PBEsol on HSE06 geometries predicts that the chromium-gold pair (Cr_i–Au_Si) in Si-I (charge 0, spin 3/2, about C3v symmetry, nucleus: Si with 3 Si at 2.35 to 2.36 Å, 1 Au at 2.50 Å and 1 Cr at 2.69 Å, 2.69 Å from the atom with the most spin, mean of 3 alike) (remark: may be spin-contaminated; sensitive to the k-mesh; the isotropic part lacks core polarization) has an isotropic ²⁹Si hyperfine coupling a of 23.1 MHz and an axial ²⁹Si hyperfine coupling b (A∥ = a + 2b) of 3.71 MHz.

PBEsol on HSE06 geometries gives C on Si's site next to Si on C's site in 4H-SiC (P63mc) (4H polytype, charge +1, spin 1/2, on the hexagonal site of C and the quasi-cubic site of Si, about Cs symmetry, nucleus: Si with 3 C at 1.85 to 1.87 Å and 1 Si at 2.26 Å, 2.26 Å from the atom with the most spin, mean of 2 alike) (remark: the isotropic part lacks core polarization) an isotropic ²⁹Si hyperfine coupling a of -10.7 MHz and an axial ²⁹Si hyperfine coupling b (A∥ = a + 2b) of -12.9 MHz.